Simulation summary

non-crystalline SiO2 of normal mass density from a bond-switching simulation, one CO2 molecule, at one supercell's bottleneck, ringed by 8 Si and 8 O atoms and centred 2.11 Å from the nearest atom of the empty host, with a closest C–O contact of 2.44 Å
functional: r²SCAN on r²SCAN+rVV10 geometries
remark: not checked against measurements; the glass is a bond-switching model
barrier to permeation (highest point of the easiest path through the glass, relative to the free gas): 1.08 eV
barrier to diffusion (highest point of the easiest path through the glass, relative to the lowest site): 1.25 eV